Within r²SCAN, the interface between Ag3Ta and a-HfO2 (remark: a learned potential made the glass) is found to have a work function Φ of the detached electrode of 3.998 eV and a rigid work of separation of 0.816 J m-2.

GaS monolayer/Cu3Au(111) was studied in r²SCAN+rVV10, where its unrelaxed W_sep equals 0.513 J m-2, its interfacial separation d_int equals 2.595 Å, its WF of the contact equals 4.894 eV and its shift of the vacuum level caused by the 2D overlayer equals -0.775 eV.